{"formula": "α-cristobalite SiO2(101) with 4.9 single silanols per nm²", "case": "band of the bend of OH bonded to Si (mixed with the Si-O stretch of OH bonded to Si; motion of the slab's own bonds; 2 modes per cell) at the reacting site before the step O-H* + SiMe3Cl → O-SiMe2Cl* + CH4, 1.6 nm² cell", "xc": "GGA-PBEsol", "remark": "such values missed their lab check in r2SCAN+rVV10", "harmonic wavenumber (intensity-weighted mean) [cm-1]": 992}